Computed values

We ran rev-vdW-DF2 on the band of the antisymmetric Si-C stretch of CH3 bonded to Si (mixed with the rock of CH3 bonded to Si; one mode per cell) at the reacting site after the step SiMe3(NMe2) → SiMe3* + NMe2* on bare (110)-oriented Cu (computational cell 1.1 nm² in area) (remark: not checked against measurements; the product may have lower forms) and found that its out-of-plane IR intensity per cell is 0.6 km/mol.
We ran PBEsol on the band of the Hf-N stretch of N bonded to two C and Hf (mixed with the rock of CH3 bonded to N; one mode per cell) at the reacting site after the step Hf(NMe2)4 → Hf(NMe2)3* + NMe2* on adsorbate-free GaN(10-10) (computational cell 1.0 nm² in area) (remark: not checked against measurements; the product may have lower forms; rough, from few k-points) and found that its IR band intensity per simulation cell (sum over both field directions parallel to the surface) is 9.3 km/mol.
When the band of the bend of OH bonded to two Zn (mixed with the twist of SiH2 bonded to two O; torsion of OH bonded to Si; the higher in wavenumber of 2 such; one mode per cell) at the reacting site after the step O-SiH3* + H2O → O-SiH2(OH)* + H2 (earlier: SiH3(NiPr2) binds at O-H and loses NiPr2 as HNiPr2) on amorphous InGaZnO4 with 6.9 OH per nm² (1.2 nm² cell) is calculated with r²SCAN+rVV10 (remark: not checked against measurements; one small patch, and a learned potential made the glass; the product may have lower forms), the out-of-plane IR intensity per cell is 2.0 km/mol.
When the band of the O-H stretch of weakly hydrogen-bonded OH bonded to Si (the lower in wavenumber of 2 such; one mode per cell) at the reacting site after the step O-SiMe3* + [AlMe2(OiPr)]2 → O-Al2Me3(OiPr)2* + SiMe4 (earlier: SiMe3(NMe2) binds at O-H and loses NMe2 as HNMe2) on (101) surface of α-cristobalite SiO2 with 4.9 Q³ silanols/nm² (computational cell 1.6 nm² in area) is calculated with r²SCAN+rVV10 (remark: not checked against measurements; the product may have lower forms), the out-of-plane IR intensity per cell is 73 km/mol.
We ran rev-vdW-DF2 on the band of the rock of CH3 bonded to C (mixed with the antisymmetric N-C stretch of CH bonded to two C and N; the highest in wavenumber of 5 such; 2 modes per cell) at the reacting site after the step SiH3(NiPr2) → SiH3* + NiPr2* on bare (0001)-oriented Ru (computational cell 1.0 nm² in area) (remark: not checked against measurements; the product may have lower forms) and found that its out-of-plane IR intensity per cell is 1.2 km/mol.
We ran PBEsol on the band of the wag of NH2 bonded to Hf and Si (mixed with the twist of NH2 bonded to Hf and Si; the highest in wavenumber of 3 such; one mode per cell) at the reacting site before the step N-H* + N-HfCl3* → (N)2HfCl2* + HCl (earlier: HfCl4 binds at N-H and loses Cl as HCl) on β-Si3N4(0001) with 6.0 NH2 and 6.0 NH per nm² (1.5 nm² cell) (remark: not checked against measurements) and found that its out-of-plane IR intensity per cell is 50 km/mol.
We ran PBEsol on the band of the in-plane vibration of H bonded to three Mo (the lower in wavenumber of 2 such; one mode per cell) at the reacting site after the step aniline → NHPh* + H* (aniline dissociates at a bond to H) on bare (110)-oriented Mo (computational cell 1.1 nm² in area) (remark: not checked against measurements; the product may have lower forms) and found that its out-of-plane IR intensity per cell is 1.5 km/mol.
When the band of the Hf-O stretch of O bonded to three Hf and Si (one mode per cell) at the reacting site after the step O-H* + SiCl4 → O-SiCl3* + HCl on hydroxylated monoclinic HfO2(-111), with 2.3 terminal OH and 2.3 bridging OH per nm² (1.3 nm² cell) is calculated with r²SCAN+rVV10 (remark: not checked against measurements; the product may have lower forms; less sure, as it couples to atoms that were held), the out-of-plane IR intensity per cell is 2.0 km/mol.
We ran r²SCAN+rVV10 on the band of the antisymmetric C-H stretch of CH3 bonded to N (the lower in wavenumber of 2 such; 8 modes per cell) at the reacting site after the step O-H* + Hf(NMe2)4 → O-Hf(NMe2)3* + HNMe2 on Si0.5Ge0.5(100), with OH on each dimer's Si and H on its Ge, on alternate sides of the row (1.2 nm² cell) (remark: not checked against measurements; one random arrangement of the alloy; the product may have lower forms) and found that its out-of-plane IR intensity per cell is 160 km/mol.
When the band of the Mo-O stretch of O bonded to Mo and two W (mixed with the symmetric W-O stretch of O bonded to Mo and two W; one mode per cell) at the reacting site after the step MoO2Cl2 → MoO2Cl* + Cl* on bare W(110) (1.1 nm² cell) is calculated with PBEsol (remark: not checked against measurements; the product may have lower forms), the out-of-plane IR intensity per cell is 0.0 km/mol.
We ran rev-vdW-DF2 on the band of the umbrella of GeH3 bonded to Si (one mode per cell) at the reacting site after the step Ge2H6(g) → GeH3* + GeH3* (at the two atoms of one dimer (bare Si and bare Sn)) on Si(001)-(2×1) surface terminated with hydrogen except at the reaction site (computational cell 2.4 nm² in area) (remark: not checked against measurements; the product may have lower forms) and found that its out-of-plane IR intensity per cell is 110 km/mol.
We ran rev-vdW-DF2 on the band of the O-H stretch of OH bonded to two Al (2 modes per cell) at the reacting site before the step O-H* + (O)2HfCl2* → (O)3HfCl* + HCl (earlier: HfCl4 binds at O-H and loses Cl as HCl, then the grafted group loses Cl as HCl to another O-H) on hydroxylated α-Al2O3(0001) surface with 15.3 bridging OH groups per nm² (computational cell 1.4 nm² in area) (remark: not checked against measurements) and found that its out-of-plane IR intensity per cell is 22 km/mol.
We ran PBEsol on the band of the bend of OH bonded to Hf and two La (the 4th highest in wavenumber of 4 such; one mode per cell) at the reacting site after the step O-HfCl3* + H2O → O-HfCl2(OH)* + HCl (earlier: HfCl4 binds at O-H and loses Cl as HCl) on hydroxyl-terminated hexagonal La2O3(0001) with a surface OH density of 10.0 nm⁻² (computational cell 1.2 nm² in area) (remark: not checked against measurements; one of several forms of this termination; the product may have lower forms; less sure, as it couples to atoms that were held) and found that its out-of-plane IR intensity per cell is 6.4 km/mol.
When the band of the O-H stretch of hydrogen-bonded OH bonded to Al and Hf (one mode per cell) at the reacting site after the step O-H* + HfCl4 → O-HfCl3* + HCl on AlN(10-10) with all Al on-top sites singly occupied by OH and all N on-top sites by H (computational cell 0.9 nm² in area) is calculated with PBEsol (remark: not checked against measurements; the product may have lower forms; rough, from few k-points), the IR band intensity per simulation cell (sum over both field directions parallel to the surface) is 1300 km/mol.
When the band of the As-H stretch of AsH bonded to three Ga (6 modes per cell) on GaAs(110), with one OH on each top Ga and one H on each top As (1.4 nm² cell) is calculated with PBEsol (remark: not checked against measurements), the out-of-plane IR intensity per cell is 12 km/mol.